Computed values

- MgZnTeSe [P3m1], temperature: 900, bands: hse06, carriers: electrons, doping: 19: strained cells' stresses (r²SCAN) P-wave modulus (AMSET input) 75 GPa
- SrCu2O2 [I4_1/amd]: strained cells' stresses (r²SCAN+U) P-wave modulus (AMSET input) 124 GPa
- CdAlSbS [R3m]: strained cells' stresses (r²SCAN+rVV10) P-wave modulus (AMSET input) 90 GPa
- alpha-trimagnesium diantimonide, temperature: 900, bands: hse06, carriers: holes, doping: 19: strained cells' stresses (r²SCAN+rVV10) P-wave modulus (AMSET input) 75 GPa
- Cd5Te4S [R3m]: strained cells' stresses (r²SCAN+rVV10) P-wave modulus (AMSET input) 63 GPa
- Bi3ScSe6 [P2_1/m]: strained cells' stresses (r²SCAN+rVV10) P-wave modulus (AMSET input) 55 GPa
- MgZnS2 [P-4m2]: strained cells' stresses (r²SCAN) P-wave modulus (AMSET input) 104 GPa
- SbSiTe3 [R-3], temperature: 300, bands: hse06, carriers: electrons, doping: 19: strained cells' stresses (r²SCAN+rVV10) P-wave modulus (AMSET input) 43 GPa